bare W(110), reaction HfCl4 → HfCl3* + Cl* at a full inhibitor layer of 1,2-ethanedithiol (bound by ethanedithiol → C2H4* + 2 S* + H2; 2.0 per nm²), less one molecule per cell,, 1.48 nm² cell, gas at 10 Pa
functional: transition-state theory on rev-vdW-DF2//r²SCAN+rVV10
remark: not checked against measurements; from a constrained structure, not a true saddle; the inhibitors move aside, over an unknown barrier; with estimated vibrations
Arrhenius activation energy of the reaction from the adsorbed state (250 °C): 0.23 eV
log10 of the rate constant of the reaction from the adsorbed state in s⁻¹ (250 °C): 10.9
log10 of the reverse rate constant in s⁻¹ (250 °C): 12.6
log10 of the forward rate per site in s⁻¹, ignoring the reverse reaction (250 °C): 4.1

atomic H adsorbed on Ru(0001) precovered with 5.9 CH3 per nm², 1.02 nm² cell
functional: RPBE//rev-vdW-DF2
remark: the same calculation in rev-vdW-DF2 missed its lab check on clean surfaces
formation energy (against H2(g)): -0.46 eV
change in adsorption energy from the clean surface (positive if weaker): 0.01 eV

Al3Ni (Pnma, #62), nickel interstitial (Ni_i)
functional: RPBE + defect scattering theory
remark: not checked against measurements
residual resistivity in the dilute limit (averaged over directions): 9.89 μΩ cm per at.%

decomposition of chemisorbed or physisorbed Al(CH3)2ClF to surface-bound Al(CH3)2F and Cl on Al/Rh-terminated RhAl(110)
functional: rev-vdW-DF2
remark: this method puts whole depositions too far uphill
reaction energy (each species adsorbed separately): -0.38 eV

the gas-phase dissociative ionization e⁻ + TeI3 → TeI2 + I⁺ + 2 e⁻
functional: r²SCAN-D4//ωB97X-D3(BJ)
remark: not checked against measurements
thermochemical threshold energy at 0 K: 11.29 eV

ZrAl (Cmcm, #63), stoichiometric crystal
functional: PBEsol + transition-state theory with r²SCAN vibrations
remark: the same calculation in r2SCAN missed its lab check on diffusion in compounds; a lower path may exist
Arrhenius activation energy at 300 °C of the net-transport (not tracer) diffusivity of Al (along c): 3.13 eV
log10 of the net-transport (not tracer) diffusivity of Al in cm²/s at 100 °C (along c): -43.3
log10 of the net-transport (not tracer) diffusivity of Al in cm²/s at 300 °C (along c): -28.6
log10 of the net-transport (not tracer) diffusivity of Al in cm²/s at 400 °C (along c): -24.5

Ga-doped polar orthorhombic Hf0.5Zr0.5O2 (Pca2₁) with Ga on 6.25% of cation sites and charge-compensating vacancies on 1.56% of O sites, (001) film at -2% biaxial strain, one quasi-random Hf15Zr15Ga2O63 cell, single domain, axis 1 the long one and 3 along the polarization as counted from fluorite
functional: r²SCAN
remark: not checked against measurements
piezoelectric constant d33,f of a clamped film (along its normal): -0.84 pm/V

CsCl-type NiAl(110) / about 10 Å of melt-quenched Ti3SiN4 / CsCl-type NiAl(110) junction, the lowest in energy of 3 small samples, listed from the bottom up, close-packed rows parallel
functional: r²SCAN
remark: this method missed its lab check; a learned potential made the glass; it has moments that may be an artifact
rigid work of separation (at the weakest rigid cut): 2.62 J/m²
relaxed work of separation (at the weakest rigid cut): 1.98 J/m²
rigid work of separation (between the lower NiAl and the Ti3SiN4): 3.76 J/m²
rigid work of separation (between the Ti3SiN4 and the upper NiAl): 2.92 J/m²

anatase TiO2, complex formed by a vacancy on the oxygen sublattice and an aluminum dopant on a titanium site (VO–AlTi), charge +2, spin 1/2, about C1 symmetry, nucleus: Al with 5 O at 1.77 to 1.86 Å, part of the defect, 5.69 Å from the atom with the most spin
functional: PBEsol on HSE06 geometries
remark: the defect's images may have set the spin's place
quadrupole coupling eQVzz/h of ²⁷Al: 7.29 MHz
net spin on the atom (in its Voronoi cell): 0.000 electrons

non-crystalline In-Ga oxide of metal composition In:Ga = 1:5, O atom (bonded to 1 In and 2 Ga; to 1 In and 3 Ga without the defect; 2.72 Å from the defect) at an O vacancy (charge +2; the missing O was bonded to 2 In and 2 Ga; nearest metals Ga at 2.0 Å, In at 2.4 Å, In at 3.0 Å, Ga at 3.1 Å and In at 3.3 Å)
functional: LAK on r²SCAN geometries
remark: such values missed their lab check; a learned potential made the glass; includes a lasting rearrangement of the glass
quadrupole coupling C_Q of ¹⁷O: -4.31 MHz

amorphous multicomponent oxide with In, Ga and Zn cations in a mole ratio of 2:1:1, O atom (bonded to 2 In, 1 Ga and 1 Zn; 3.19 Å from the defect) at an O vacancy (charge +2; the missing O was bonded to 2 In and 2 Zn; nearest metals Zn at 2.2 Å, Zn at 2.4 Å, In at 2.5 Å, In at 2.7 Å and Ga at 2.9 Å)
functional: r²SCAN
remark: not checked against measurements; a learned potential made the glass; includes a lasting rearrangement of the glass; without the cell's charged background, about 0.2 eV higher per unit of positive charge; with the core hole its sign may differ
initial-state O 1s binding-energy shift (relative to its element's mean in the defect-free film): 0.37 eV
initial-state O 1s binding-energy shift (relative to the same atom without the defect): 0.22 eV

surface reaction AlI* + H* = Al* + HI* on the Al/Co-terminated (110) facet of CoAl
functional: optB88-vdW//rev-vdW-DF2
remark: the same calculation in rev-vdW-DF2 missed its lab check; no saddle, and the path may rise further; the top lies below the separated reactants or products
energy of the proposed path's top above the separately adsorbed reactants: 1.90 eV